First-principles data

Q: What does PBEsol give for Sr2PtH4 (strontium platinum hydride) (I4/mmm)?
A: The magnetic moment per atom is 0.0 μB/atom.

Task: estimate the r2SCAN result for CaBiO2Cl (I4mm).
Answer: magnetic moment per atom 0.0 μB/atom

Q: What does r2SCAN+rVV10 give for Ge2P2S6 (Pc)?
A: The magnetic moment per atom is 0.0 μB/atom.

Q: What does PBEsol give for Sc5Mo4Ru6 (I4/mmm)?
A: The magnetic moment per atom is 0.0 μB/atom.